DFT results

## initially unpassivated, dimerized silicon (100) in the buckled p(2×2) structure, after adsorbing 5.1 bromine atoms per nm², reaction Br(g) → Br(surface), surface area of 1.18 nm² per cell
RPBE//r²SCAN+rVV10 results
remark: r2SCAN+rVV10 missed its lab check on metals
cumulative average reaction energy up to this coverage, starting from zero: -3.07 eV